Calculated properties

With r2SCAN+rVV10 with HSE06 band edges, we obtain for Pd (001) in contact with baddeleyite-type ZrO2 (111) an E_c − E_F at the interface of 1.95 eV.
Calculations on Pd2B (110) (Pnnm) grown on SrMg2N2 (0001) (P-3m1) with r2SCAN+rVV10 yield a shortest distance across the interface of 2.15 Å and a potential step due to the interface dipole of 1.19 eV.
Calculations on a Ca0.5Pb0.5Zr0.25Ti0.75O3/CaSnO3 heterostructure on NdScO3(001) with a dielectric-dependent hybrid + SOC yield a band offset VBM(Ca0.5Pb0.5Zr0.25Ti0.75O3) − VBM(CaSnO3) of 1.960 eV, a computed band gap E_g of Ca0.5Pb0.5Zr0.25Ti0.75O3 of 2.421 eV and a computed band gap E_g of CaSnO3 of 4.693 eV.
Calculations on an In0.125Ga0.875As0.9375P0.0625/InAlP (56.25% In) heterostructure on GaAs(001) with HSE06 + SOC yield a band offset CBM(In0.5625Al0.4375P) − CBM(In0.125Ga0.875As0.9375P0.0625) of 0.337 eV, a band offset VBM(In0.125Ga0.875As0.9375P0.0625) − VBM(In0.5625Al0.4375P) of 0.711 eV, a computed band gap E_g of In0.125Ga0.875As0.9375P0.0625 of 1.154 eV and a computed band gap E_g of In0.5625Al0.4375P of 2.203 eV.
With r2SCAN+rVV10 with HSE06 band edges, we obtain for the SrH2 (100) (Pnma)/K2PtS2 (011) (Immm) heterojunction a band offset VBM(SrH2) − VBM(K2PtS2) of -1.02 eV and a band offset CBM(SrH2) − CBM(K2PtS2) of 0.78 eV.
With r2SCAN+rVV10 with HSE06 band edges, we obtain for monolayer MoTe2 in contact with Pd (100) (remark: this method failed a lab check: a barrier's change between two contacts, against spectra) an E_c − E_F at the interface of 0.839 eV and an E_F − E_v at the interface of 0.536 eV.
With a dielectric-dependent hybrid + SOC, we obtain for a PbTiO3/Sr0.5Pb0.5HfO3 heterostructure on KTaO3(001) a band offset VBM(PbTiO3) − VBM(Sr0.5Pb0.5HfO3) of 0.382 eV, a computed band gap E_g of PbTiO3 of 2.368 eV and a computed band gap E_g of Sr0.5Pb0.5HfO3 of 3.877 eV.
With DFT-r2SCAN, we obtain for W on a BAs (110) substrate an interface energy E_int of 2.10 J/m2.
With r2SCAN+rVV10, we obtain for Os (0001) in contact with tetragonal zirconia-type HfO2 (001) (remark: this method failed a lab check: a work of adhesion's change between two substrates) an interface separation energy of 1.48 J/m2, a work of adhesion (capped at twice the metal surface energy) of 1.48 J/m2 and a contact angle of 126 °.
With r2SCAN+rVV10, we obtain for YSb (100) (Fm-3m) grown on WSe2 (0001) (P6_3/mmc) a shortest distance across the interface of 3.47 Å and a potential step due to the interface dipole of 0.07 eV.
Calculations on Sr on a ZnO (0001) substrate with DFT-r2SCAN yield an interface energy E_int of -3.68 J/m2.
With dielectric-dependent PBE0, we obtain for an amorphous AlN gate dielectric on Ge7Sn (remark: a learned potential made the glass; this method failed its lab check) a computed insulator band gap of 3.638 eV.
Calculations on Nb5Si3 on a Si (100) substrate, with Ge segregated at the interface with DFT-r2SCAN yield an interface energy E_int of 1.55 J/m2.
With r2SCAN with HSE06 band edges, we obtain for Mo5Si3 on a diamond (100) substrate (remark: this method failed its lab check) an E_c − E_F at the interface of 4.35 eV and an E_F − E_v at the interface of 0.95 eV.
Calculations on amorphous LuPrO3 on monolayer WS2 with dielectric-dependent PBE0 (remark: a learned potential made the glass; this method failed its lab check; 4f levels left out) yield a computed insulator band gap of 5.300 eV.
With r2SCAN+rVV10, we obtain for P3121 Te(10-10) on C2/m Ga4GeO8(001) a work of separation per unit area of 0.37 J/m2, a shortest distance across the interface of 2.91 Å and a potential step due to the interface dipole of -0.46 eV.
Calculations on the SrSi6N8 (100) (Imm2)/AgCd2GaS4 (100) (Pmn2_1) heterojunction with r2SCAN+rVV10 with HSE06 band edges yield a band offset VBM(SrSi6N8) − VBM(AgCd2GaS4) of -0.79 eV and a band offset CBM(SrSi6N8) − CBM(AgCd2GaS4) of 1.43 eV.
With r2SCAN+rVV10, we obtain for Ru(0001) on TiO2(101) (anatase structure) an equilibrium interface separation d_eq of 1.75 Å.
Calculations on the CdSiAs2 (110) (I-42d)/AgInS2 (110) (I-42d) heterojunction, lattice match 3 with r2SCAN+rVV10 (remark: this method missed its lab check) yield a band offset VBM(CdSiAs2) − VBM(AgInS2) of 0.35 eV and a band offset CBM(CdSiAs2) − CBM(AgInS2) of 0.67 eV.
With r2SCAN+rVV10, we obtain for Ga(010) on Sc2Si2O7(110) (thortveitite structure) (remark: this method failed a lab check: a work of adhesion's change between two substrates) an interface separation energy of 0.51 J/m2, a work of adhesion (capped at twice the metal surface energy) of 0.51 J/m2 and a contact angle of 128 °.
Calculations on a bilayer with MoSTe on top of Mo0.25W0.75Se2 with r2SCAN+rVV10 with HSE06 band edges yield a band offset CBM(MoSTe) − CBM(Mo0.25W0.75Se2) of 0.269 eV.
Calculations on P-4m2 AlInAs2(001) [zincblende (100)] on I4/mmm Ba4Sb2O(001) with r2SCAN+rVV10 with HSE06 band edges yield a band offset VBM(AlInAs2) − VBM(Ba4Sb2O) of -0.41 eV and a band offset CBM(AlInAs2) − CBM(Ba4Sb2O) of 0.03 eV.
With r2SCAN with HSE06 band edges, we obtain for Ni2Si on a Si (110) substrate, with Ir segregated at the interface (remark: this method failed its lab check) an E_c − E_F at the interface of 0.57 eV and an E_F − E_v at the interface of 0.55 eV.
Calculations on the SrTa2O6 (001) (Pnma)/Sb2S3 (100) (Pnma) heterojunction with r2SCAN+rVV10 with HSE06 band edges yield a band offset VBM(SrTa2O6) − VBM(Sb2S3) of -2.05 eV and a band offset CBM(SrTa2O6) − CBM(Sb2S3) of 0.97 eV.